Calculated properties

We ran PBEsol on HSE06 geometries on a nearest-neighbor Hf(Zr)–F(O) pair in baddeleyite (ZrO2) (charge 0, spin 1/2, on the O site with 3 Zr at a mean 2.09 Å, about C1 symmetry, nucleus: Zr with 7 O at 2.04 to 2.28 Å, 3.37 Å from the atom with the most spin) (remark: hardly checked against measurements for such a metal; much of the isotropic part may be the PAW potential's error; the isotropic part is numerically unsure by about 3 MHz; the orbital term is left out, and may be large; the isotropic part lacks core polarization) and found that its isotropic ⁹¹Zr HFCC is 6.67 MHz.
When a nearest-neighbor N(O)–N(O) pair in HfZrO4 (Pc) (polar orthorhombic phase, Hf and Zr in alternate (001) planes, charge +1, spin 1/2, on the O site with 1 Hf and 2 Zr at a mean 2.11 Å and the O site with 1 Hf and 2 Zr at a mean 2.11 Å, about C1 symmetry, nucleus: Zr with 6 O at 2.11 to 2.34 Å and 1 N at 2.19 Å, 3.03 Å from the atom with the most spin) is calculated with PBEsol on HSE06 geometries (remark: the isotropic part is numerically unsure by about 3 MHz; the isotropic part lacks core polarization), the isotropic ⁹¹Zr HFCC is -58.1 MHz.